According to GGA-PBEsol, Ta2NbW5 in I4/mmm has a volume of 16.3 Å³/atom.

According to HSE, Te substituting for B in AlB2-type VB2 in P6/mmm (6.25% Te) has a density of states within about 0.4 eV of the Fermi level of 0.397 states/eV per atom.

At the r²SCAN level, Ni₂Ca₂Ge (100) in C2/c, no. 15 (8.9 Å film) shows a surface energy of 0.97 J/m2.

At the r2SCAN+rVV10 level, the (11-20) surface of RbFeO6I in P312 (5.0 Å film) shows an ionization potential of 7.04 eV.

At the LDA level, VInSe₂ (112̄0) in P6̄m2, no. 187 (4.9 Å film) shows a work function of 4.88 eV.

At the GGA-PBEsol level, Ni₆Pt₂CoFe₃V₄ in C2, no. 5 shows a formation energy of -0.19 eV/atom.

At the GGA-PBEsol level, a (11-20) film of SrHgO2 (about 12 Å thick, with Zn for the outermost Hg) shows an electron affinity of 2.21 eV.

At the r2SCAN+SOC level, substitutional Ag on the Nb site (AgNb) (site 2 of 2) in beta-Pt₃Nb (1 in 8) shows a density of states within about 0.4 eV of the Fermi level of 0.598 states/eV per atom.